amorphous InGaZnO4 (cooled at 270 K/ps), Zn atom (with a share of the trapped electrons; neighbours O at 1.99, 2.12 and 2.15 Å; nearest metal Zn at 2.50 Å; 1.81 Å from the defect) at an O vacancy holding one H (charge -1; as H on metal; the missing O was bonded to 1 In, 1 Ga and 2 Zn; nearest metals Zn at 1.7 Å, Zn at 1.8 Å, Ga at 1.8 Å, In at 2.6 Å and Zn at 3.3 Å) / LAK on r2SCAN geometries (remark: such values missed their lab check; a learned potential made the glass; it may ionize in a larger cell; metals trap two of the electrons, and in HSE06 such forms are almost never as stable as charge +1) / ⁶⁷Zn NQCC (C_Q): -17.5 MHz / quadrupolar asymmetry parameter ηQ: 0.73